DFT (r2SCAN) predicts that ZnGeTeO$_{6}$ [#149] (remark: signs depend on the cell's orientation) has a NLO coefficient d22 of -1.19 pm/V. DFT (r2SCAN) predicts that GaInCaF$_{6}$ [#149] (remark: signs depend on the cell's orientation) has a NLO coefficient d22 of 0.23 pm/V. DFT (r2SCAN) predicts that CsVO$_{5}$Se [#4] (remark: signs depend on the cell's orientation) has a NLO coefficient d22 of -4.51 pm/V, a NLO coefficient d14 of 2.23 pm/V, a NLO coefficient d16 of -2.23 pm/V and a NLO coefficient d23 of -1.19 pm/V. DFT (r2SCAN) gives orthorhombic BaGeO$_{3}$ (remark: signs depend on the cell's orientation) a NLO coefficient d14 of -0.35 pm/V. DFT (r2SCAN) gives AlYSr$_{2}$S$_{5}$ [#36] (remark: signs depend on the cell's orientation) a NLO coefficient d32 of 3.30 pm/V, a NLO coefficient d31 of -2.76 pm/V and a NLO coefficient d33 of 1.67 pm/V. DFT (r2SCAN) predicts that MoCa$_{2}$O$_{5}$ [#5] (remark: signs depend on the cell's orientation) has a NLO coefficient d22 of 4.26 pm/V, a NLO coefficient d16 of -1.74 pm/V, a NLO coefficient d23 of -1.71 pm/V and a NLO coefficient d14 of 0.31 pm/V. DFT (r2SCAN) predicts that SrOHCl [#186] (remark: signs depend on the cell's orientation) has a NLO coefficient d33 of 1.23 pm/V and a NLO coefficient d31 of 0.20 pm/V. DFT (r2SCAN) gives BaBi2F12 [P1] (remark: signs depend on the cell's orientation) a NLO coefficient d33 of 1.13 pm/V, a NLO coefficient d32 of 0.82 pm/V, a NLO coefficient d31 of 0.65 pm/V, a NLO coefficient d22 of 0.51 pm/V, a NLO coefficient d11 of -0.31 pm/V and a NLO coefficient d23 of 0.31 pm/V. DFT (r2SCAN) gives trirutile WNbLiO$_{6}$ (remark: signs depend on the cell's orientation) a NLO coefficient d14 of 1.99 pm/V. DFT (r2SCAN) predicts that WMo2Se6 [P3m1] (remark: signs depend on the cell's orientation) has a NLO coefficient d22 of -6.03 pm/V, a NLO coefficient d33 of -0.94 pm/V and a NLO coefficient d31 of 0.77 pm/V. DFT (r2SCAN) predicts that FeGe$_{4}$P$_{4}$ [#1] (remark: signs depend on the cell's orientation) has a NLO coefficient d14 of -22.5 pm/V, a NLO coefficient d32 of -19.7 pm/V, a NLO coefficient d31 of -17.2 pm/V and a NLO coefficient d13 of 0.87 pm/V. DFT (r2SCAN) gives HgAg$_{2}$SiTeS$_{3}$ [#8] (remark: signs depend on the cell's orientation) a NLO coefficient d11 of 71.5 pm/V, a NLO coefficient d31 of 43.3 pm/V, a NLO coefficient d13 of 36.1 pm/V, a NLO coefficient d33 of 24.6 pm/V, a NLO coefficient d32 of 12.4 pm/V and a NLO coefficient d12 of 11.1 pm/V. DFT (r2SCAN) predicts that Al$_{2}$CaSrSi$_{2}$N$_{6}$ [#1] (remark: signs depend on the cell's orientation) has a NLO coefficient d23 of -0.33 pm/V, a NLO coefficient d32 of 0.13 pm/V, a NLO coefficient d14 of -0.11 pm/V and a NLO coefficient d33 of -0.03 pm/V. DFT (r2SCAN) predicts that ZnCd$_{3}$Te$_{4}$ [#121] (remark: signs depend on the cell's orientation) has a NLO coefficient d14 of -65.0 pm/V. DFT (r2SCAN) gives Al$_{3}$AgAs$_{2}$Te$_{2}$ [#115] (remark: signs depend on the cell's orientation) a NLO coefficient d31 of 22.7 pm/V. DFT (r2SCAN) predicts that GaInZnSe$_{2}$S$_{2}$ [#5] (remark: signs depend on the cell's orientation) has a NLO coefficient d16 of -24.8 pm/V, a NLO coefficient d23 of 24.7 pm/V, a NLO coefficient d14 of -3.64 pm/V and a NLO coefficient d22 of -3.17 pm/V. DFT (r2SCAN) gives K2S2 [P-62m] (remark: signs depend on the cell's orientation) a NLO coefficient d11 of -0.11 pm/V. DFT (r2SCAN) gives β-AlCuCl$_{4}$ (remark: signs depend on the cell's orientation) a NLO coefficient d33 of -1.60 pm/V, a NLO coefficient d32 of 0.82 pm/V and a NLO coefficient d31 of 0.65 pm/V. DFT (r2SCAN) gives HfSrGe$_{2}$O$_{7}$ [#5] (remark: signs depend on the cell's orientation) a NLO coefficient d23 of 0.77 pm/V, a NLO coefficient d16 of -0.67 pm/V, a NLO coefficient d14 of -0.67 pm/V and a NLO coefficient d22 of -0.26 pm/V. DFT (r2SCAN) gives SnIn$_{2}$Te$_{4}$ [#82] (remark: signs depend on the cell's orientation) a NLO coefficient d14 of 301 pm/V and a NLO coefficient d31 of 23.9 pm/V. DFT (r2SCAN) gives half-Heusler RhThSb (remark: signs depend on the cell's orientation) a NLO coefficient d14 of -109 pm/V. DFT (r2SCAN) gives GaAl3Sb4 [P-43m] (remark: signs depend on the cell's orientation) a NLO coefficient d14 of 108 pm/V. DFT (r2SCAN) gives CsZnPO4 [Pna21] (remark: signs depend on the cell's orientation) a NLO coefficient d33 of -1.07 pm/V, a NLO coefficient d32 of 1.07 pm/V and a NLO coefficient d31 of 0.10 pm/V. DFT (r2SCAN) predicts that Be5Te3Se2 [I-4m2] (remark: signs depend on the cell's orientation) has a NLO coefficient d31 of -5.33 pm/V. DFT (r2SCAN) gives Ga$_{2}$Mg$_{3}$Se$_{6}$ [#146] (remark: signs depend on the cell's orientation) a NLO coefficient d11 of 15.0 pm/V, a NLO coefficient d33 of 14.2 pm/V, a NLO coefficient d31 of -3.78 pm/V and a NLO coefficient d22 of -0.01 pm/V. DFT (r2SCAN) predicts that InMgAgF$_{6}$ [#102] (remark: signs depend on the cell's orientation) has a NLO coefficient d31 of -0.75 pm/V and a NLO coefficient d33 of 0.35 pm/V. DFT (r2SCAN) predicts that Ru$_{2}$AsP$_{3}$ [#6] (remark: signs depend on the cell's orientation) has a NLO coefficient d11 of 71.2 pm/V, a NLO coefficient d33 of 26.5 pm/V, a NLO coefficient d12 of 16.1 pm/V, a NLO coefficient d32 of 12.2 pm/V, a NLO coefficient d31 of 7.31 pm/V and a NLO coefficient d13 of 7.19 pm/V. DFT (r2SCAN) gives HgMgS$_{2}$ [#26] (remark: signs depend on the cell's orientation) a NLO coefficient d33 of -18.9 pm/V, a NLO coefficient d32 of 9.67 pm/V and a NLO coefficient d31 of 9.15 pm/V. DFT (r2SCAN) predicts that Cd$_{4}$Se$_{3}$S [#31] (remark: signs depend on the cell's orientation) has a NLO coefficient d33 of -25.0 pm/V, a NLO coefficient d32 of 11.6 pm/V and a NLO coefficient d31 of 11.6 pm/V. DFT (r2SCAN) predicts that HfOS [#198] (remark: signs depend on the cell's orientation) has a NLO coefficient d14 of 16.5 pm/V. DFT (r2SCAN) predicts that TeSO$_{4}$ [#46] (remark: signs depend on the cell's orientation) has a NLO coefficient d32 of -4.92 pm/V, a NLO coefficient d31 of 3.77 pm/V and a NLO coefficient d33 of 1.80 pm/V. DFT (r2SCAN) gives WTe2 [P-6m2] (remark: signs depend on the cell's orientation) a NLO coefficient d22 of 7.00 pm/V.